[r2SCAN+rVV10] IrRhZnAl (space group F-43m), Rh-site Ag (Ag_Rh), 1 in 8: density of states within about 0.4 eV of the Fermi level = 0.244 states/eV per atom
[PBEsol] Pd2Si (space group P31m), Pd-site Sc (Sc_Pd) (4-fold site), 1 in 18: density of states within about 0.4 eV of the Fermi level = 0.253 states/eV per atom
[EV93] SrAgIn2 (space group Cmcm): density of states within about 0.4 eV of the Fermi level = 0.390 states/eV per atom
[PBEsol] La2GaAl2Si3 (space group Pm): density of states within about 0.4 eV of the Fermi level = 0.448 states/eV per atom
[LDA] Mg2YCu2Ge2 (space group R-3m), Ge-site As (As_Ge), 1 in 14: density of states within about 0.4 eV of the Fermi level = 0.233 states/eV per atom
[WC] Mg9Si5 (space group P63/m): density of states within about 0.4 eV of the Fermi level = 0.122 states/eV per atom
[PBEsol] Zr3Co2Au (space group P4/mmm): density of states within about 0.4 eV of the Fermi level = 1.096 states/eV per atom
[PBEsol] Ti5S4 (space group I4/m): density of states within about 0.4 eV of the Fermi level = 0.731 states/eV per atom
[rVV10] V5W3 (space group Cmmm): density of states within about 0.4 eV of the Fermi level = 1.196 states/eV per atom
[r2SCAN+SOC] Sr3Ir4Sn4 (space group I-42m), neutral vacant Sr site (Vac_Sr), 33-atom cell: density of states within about 0.4 eV of the Fermi level = 0.495 states/eV per atom
[PBEsol] Ca2IrRhGe4 (space group Amm2), Ge-site Al (Al_Ge) (next to 1 Ge, 2 Ir and 1 Rh), 1 in 16: density of states within about 0.4 eV of the Fermi level = 0.407 states/eV per atom
[PBEsol] AlB2-type YSi2, Si-site Al (Al_Si), 1 in 24: density of states within about 0.4 eV of the Fermi level = 0.509 states/eV per atom
[r²SCAN] Hf2Nb3C5 (space group C2/m), Nb-site Zr (Zr_Nb) (site 2 of 2), 1 in 9: density of states within about 0.4 eV of the Fermi level = 0.274 states/eV per atom
[MVS] SrCu2SnSb2 (space group P-3m1): density of states within about 0.4 eV of the Fermi level = 0.152 states/eV per atom
[r2SCAN+SOC] BaAuAl6 (space group P4/mmm): density of states within about 0.4 eV of the Fermi level = 0.240 states/eV per atom
[r²SCAN] Pd3Cu2Au3 (space group Amm2): density of states within about 0.4 eV of the Fermi level = 0.472 states/eV per atom
[N12] GaAl3PSb3 (space group R3m), neutral vacant Ga site (Vac_Ga), 32-atom cell: density of states within about 0.4 eV of the Fermi level = 0.287 states/eV per atom
[HSE06] Al4Zr2C5 (space group C2/m), C-site S (S_C) (next to 6 Zr), 1 in 15: density of states within about 0.4 eV of the Fermi level = 0.091 states/eV per atom
[PBEsol] HfCr2Al5 (space group C2/m), Hf-site Ti (Ti_Hf), 1 in 4 (remark: doubtful): density of states within about 0.4 eV of the Fermi level = 0.642 states/eV per atom, spin polarisation near the Fermi level = -1.45 %, net spin moment of the cell = 0.158 μB, largest spin moment on one atom = 1.987 μB
[rMS-RPBEl] ZrCu2Zn (space group Fm-3m), neutral vacant Cu site (Vac_Cu), 32-atom cell: density of states within about 0.4 eV of the Fermi level = 0.428 states/eV per atom
[HSE06] VCo3 (space group Pm-3m), vanadium-site Hf (Hf_V), 12.5% Hf: density of states within about 0.4 eV of the Fermi level = 0.302 states/eV per atom
[LDA] Zr2MoGe6 (space group C222), neutral vacant Mo site (Vac_Mo), 36-atom cell: density of states within about 0.4 eV of the Fermi level = 0.384 states/eV per atom
[PBEsol] Nb2V4MoMn (space group Cmmm): density of states within about 0.4 eV of the Fermi level = 1.007 states/eV per atom, energy of mixing from Nb6MoMn and V6MoMn in the Cmmm structure = 41.85 meV/atom
[r²SCAN] PtPdSn4 (space group P4/mmm), Pt-site Cu (Cu_Pt), 1 in 4: density of states within about 0.4 eV of the Fermi level = 0.347 states/eV per atom